Calculated properties

| crystal | symmetry | case | method | remark | result |
|---|---|---|---|---|---|
| Ti2CN | I41/amd | Os migration by the interstitial mechanism, an ordered alloy | RPBE on r2SCAN geometries | not checked against measurements | E<sub>m</sub> along [100] 0.91 eV; migration barrier in all three dimensions 1.29 eV; solution energy at the highest saddle point, relative to bulk Os 10.33 eV |
| vacancy-mediated diffusion of substitutional Ti paired with a vacancy on the Al sublattice along the Σ3 (112)[1-10] symmetric tilt boundary of CsCl-type IrAl | - | - | RPBE | not checked against measurements | E<sub>m</sub> along [1-10] 2.56 eV; E<sub>m</sub> along [11-1] 3.35 eV; excess migration barrier over bulk for the easiest direction -0.72 eV; migration barrier in the easiest direction minus the bulk's, plus the segregation energy -0.65 eV |
| Ti3SiC2 | P63/mmc | Hf migration by the vacancy mechanism, on Si's site, paired with a vacancy of Si | RPBE on r2SCAN geometries | not checked against measurements; activation energies built on it missed their lab check | activation energy for migration within the (001) plane 1.00 eV; peak energy of the highest impurity–vacancy exchange step, measured from the most strongly bound impurity–vacancy pair 1.00 eV |
| diffusion of the pair of substitutional Mn and a vacancy on Si sites along the coincidence interface of tetragonal MoSi2(110) with Ti-terminated TiN(111) | - | 4:9 coincidence cell, rotation angle 0.1°, TiN strained by 0.9% and 0.6% | PBEsol | the same calculation in r2SCAN missed its lab check; an idealized interface | E<sub>m</sub> along [-111] 2.01 eV; in-plane diffusion barrier normal to [-111] 2.01 eV; excess migration barrier over bulk for the easiest direction 1.30 eV; migration barrier in the easiest direction minus the bulk's, plus the segregation energy -0.24 eV |